| crystal | functional | remark | log10 of the pseudo-first-order rate constant in s⁻¹ at 100 Pa of co-reactant and 200 °C | log10 of the pseudo-first-order rate constant in s⁻¹ at 100 Pa of co-reactant and 300 °C | log10 of the pseudo-first-order rate constant in s⁻¹ at 100 Pa of co-reactant and 400 °C |
|---|---|---|---|---|---|
| gas-phase reaction Zr(MeCp)2Me(OMe) + NH3 → Zr(MeCp)Me(NH2)(OMe) + MeCpH | transition-state theory on r2SCAN-D4//PBE0-D3(BJ) | not checked against measurements; the barrier from the reactants' complex may be much higher | -11.0 | -8.7 | -7.0 |
| the gas-phase reaction SiMe(NMe2)3 + H2O → Si(NMe2)3(OH) + CH4 | transition-state theory on r2SCAN-D4//PBE0-D3(BJ) | not checked against measurements; the barrier from the reactants' complex may be much higher | -18.9 | -15.3 | -12.8 |
| gas-phase reaction P(NMe2)3 + H2O → P(NMe2)2(OH) + HNMe2 | transition-state theory on r2SCAN-D4//PBE0-D3(BJ) | not checked against measurements; the barrier from the reactants' complex may be much higher | -10.6 | -8.4 | -6.8 |
| the gas-phase reaction Te(NMe2)2 + H2O → Te(NMe2)(OH) + HNMe2 | transition-state theory on ωB97M(2)//PBE0-D3(BJ) | not checked against measurements; the barrier from the reactants' complex may be much higher | -1.9 | -1.1 | -0.5 |
| the gas-phase reaction SnMe4 + H2S → SnMe3(SH) + CH4 | transition-state theory on PBE0-D3(BJ) | not checked against measurements; the barrier from the reactants' complex may be much higher | -11.4 | -8.8 | -6.9 |
| gas-phase reaction Te(iPr)2 + NH3 → Te(iPr)(NH2) + C3H8 | transition-state theory on r2SCAN-D4//PBE0-D3(BJ) | not checked against measurements; the barrier from the reactants' complex may be much higher | -22.1 | -17.7 | -14.7 |
| gas-phase reaction P(NMe2)3 + HF → PF(NMe2)2 + HNMe2 | transition-state theory on CCSD(T)//PBE0-D3(BJ) | not checked against measurements; the barrier from the reactants' complex may be much higher | -5.6 | -4.2 | -3.2 |
| gas-phase reaction MoOBr3 + SiH4 → Mo(O)HBr2 + SiH3Br | transition-state theory on PBE0-D3(BJ) | not checked against measurements | -2.7 | -1.9 | -1.2 |